At the r²SCAN level, Y4GaSbN (space group Cmcm, no. 63) shows an electrons per atom (filled shells, Sb 5s) of 1.5, a band centre from the Fermi level (filled shells, Sb 5s) of -10.18 eV, an electrons per atom (filled shells, Sb 5p) of 3.8, a band centre from the Fermi level (filled shells, Sb 5p) of -3.37 eV, an electrons per atom (filled shells, N 2p) of 4.1 and a band centre from the Fermi level (filled shells, N 2p) of -4.04 eV.

According to r²SCAN+rVV10, BiCuIn4Se8 (space group R3m, no. 160) has an interband ε2 (0.5 eV) of 2.8, an interband ε2 (0.75 eV) of 1.4, an interband ε2 (1 eV) of 1.1, an interband ε2 (1.25 eV) of 1.5, an interband ε2 (1.5 eV) of 2.5 and an interband ε2 (2 eV) of 5.3.

According to r²SCAN+rVV10, RbNiThS3 (space group Cmcm, no. 63) has an electrons per atom (filled shells, Rb 4p) of 6.0, a band centre from the valence band top (filled shells, Rb 4p) of -11.09 eV, an electrons per atom (filled shells, Ni 3d) of 8.7, a band centre from the valence band top (filled shells, Ni 3d) of -1.53 eV, an electrons per atom (filled shells, Th 6d) of 2.4 and an electrons per atom (filled shells, Th 5f) of 0.7.

At the r²SCAN level, BaNiCuAl5 (space group Imm2, no. 44) shows an electrons per atom (filled shells, Al 3p) of 2.4 and a band centre from the Fermi level (filled shells, Al 3p) of -3.26 eV.

At the r²SCAN level, Zn4GaAl5 (space group C2/m, no. 12) shows a field gradient Vzz (Ga) of -1.35 ×10²¹ V/m², a field gradient's asymmetry (Ga) of 0.37, a quadrupole coupling size (Ga) of 5.57 MHz and a highest NQR line (Ga) of 2.85 MHz.

At the r²SCAN level, CoAlSi (space group F-43m, no. 216) shows a states at the Fermi level of 0.62 per eV per atom.

At the r²SCAN level, YSc3Hf (space group P-1, no. 2) shows a field gradient Vzz (Y) of -5.71 ×10²¹ V/m², a field gradient's asymmetry (Y) of 0.92, a field gradient Vzz (Hf) of 7.81 ×10²¹ V/m², a field gradient's asymmetry (Hf) of 0.73, a quadrupole coupling size (Hf) of 636 MHz and a highest NQR line (Hf) of 129 MHz.

According to r²SCAN+rVV10, Rb2Ag2HfSe4 (space group C222) has an electron mass (along b) of 0.32 m_e, an electron mass (along a) of 0.35 m_e and an electron mass (along c) of 0.44 m_e.

At the r²SCAN level, Ca2RuO4 (space group Pbca, no. 61) shows a mean Bader basin volume (Ca) of 11.9 Å³, a mean Bader basin volume (Ru) of 10.7 Å³ and a mean Bader basin volume (O) of 13.7 Å³.

According to r²SCAN+rVV10, Ca6S5 (space group C2/m, no. 12) has a distance to the next valence band of 2.93 eV.

At the r²SCAN level, Li2MgBr4 (space group Cmmm, no. 65) shows a shear modulus of 14.3 GPa, a Young's modulus of 35.3 GPa, a Poisson ratio of 0.24, a density of 3.58 g/cm³, a hydrostatic bulk modulus of 22.1 GPa and a universal anisotropy index of 0.34.

At the r²SCAN+rVV10 level, CsKNbSeS2 (space group P-1, no. 2) shows an electrons per atom (filled shells, Cs 5p) of 6.0, a band centre from the valence band top (filled shells, Cs 5p) of -8.78 eV, an electrons per atom (filled shells, K 3p) of 6.0, a band centre from the valence band top (filled shells, K 3p) of -14.22 eV, an electrons per atom (filled shells, Nb 4d) of 4.0 and an electrons per atom (filled shells, Se 4p) of 4.9.

At the r²SCAN level, BaAuAl (space group P2_13, no. 198) shows a colour CIELAB (L*) of 77, a colour CIELAB (a*) of -2, a colour CIELAB (b*) of -1 and a colour CIELAB (C*) of 2.

According to r²SCAN, CsPr(CO3)2 (space group P-1, no. 2) has a distance to the next valence band of 0.03 eV.

At the r²SCAN level, W3FeB4 (space group Pmm2, no. 25) shows a mean Bader charge (W) of 0.83 e, a mean Bader charge (Fe) of 0.59 e and a mean Bader charge (B) of -0.77 e.

At the r²SCAN level, La2Zn6Si3 (space group P-62m) shows a volume of 18.6 Å³ per atom.